Cu1 Sc1 Sn1 in F-43m by DFT (r2SCAN) => rms Fermi velocity 3.35 10⁵ m/s
B2 Nb1 Rh2 in P4/mbm by DFT (r2SCAN) => rms Fermi velocity 3.71 10⁵ m/s
Ni2 Pd1 Zn2 in I4/mmm by DFT (r2SCAN) => rms Fermi velocity 5.28 10⁵ m/s
C1 Cl1 Y1 in C2/m by r2SCAN+rVV10 => rms Fermi velocity 7.13 10⁵ m/s, smallest principal value of the plasma frequency tensor 0.41 eV, free-carrier plasma frequency along the direction where it is highest 5.52 eV, average basal-plane plasma frequency ω_pl 4.84 eV
Cs1 Nb3 Sn5 in P6/mmm by DFT (r2SCAN) => rms Fermi velocity 5.52 10⁵ m/s, intermediate plasma frequency ω_p normalized to the smallest ω_p 3.3
Fe1 H1 Ni3 in Pm-3m by DFT (r2SCAN) => rms Fermi velocity 4.53 10⁵ m/s, squared plasma energy (ħω_p)² of the majority spin channel less that of the minority channel 10.5 eV²
Ru2VSi in Fm-3m by DFT (r2SCAN) => rms Fermi velocity 2.19 10⁵ m/s
Au2 Br4 Li1 in P-42m by DFT (r2SCAN) => rms Fermi velocity 4.99 10⁵ m/s, r2SCAN plasma frequency anisotropy ω_p,max/ω_p,mid 7.0
B1 Ni4 Sc1 in P6/mmm by DFT (r2SCAN) => rms Fermi velocity 3.90 10⁵ m/s, intermediate plasma frequency ω_p normalized to the smallest ω_p 1.0
γ′-Fe4N in Pm-3m by DFT (r2SCAN) => rms Fermi velocity 3.08 10⁵ m/s, squared plasma energy (ħω_p)² of the majority spin channel less that of the minority channel 2.9 eV²
Nb4 Ta1 Te4 in P-1 by DFT (r2SCAN) => rms Fermi velocity 2.45 10⁵ m/s
C1 Ge1 Mn3 in Pm-3m by DFT (r2SCAN) => rms Fermi velocity 2.40 10⁵ m/s